(10-14) surface of MgCl2, reaction Mg* + 2 Cl* + H2O(g) → Mg vacancy + MgCl(OH)(g) + HCl(g) at a top Mg atom (originally bonded to 5 Cl), in-plane supercell area: 1.56 nm2 / rev-vdW-DF2//r2SCAN+rVV10 (remark: r2SCAN+rVV10 missed its lab check on which materials etch) / overall reaction energy, normalized per atom removed 3.86 eV
ZrO2:Si (6.25 cat%) in the monoclinic P21/c phase, epitaxially strained to the (111) plane of the polar phase at +3% biaxial strain, in its own lowest-energy orientation, single Zr30Si2O64 SQS / r2SCAN+rVV10 / average volume per cation 34.27 Å3 / mean biaxial stress (tension positive) 0.9 GPa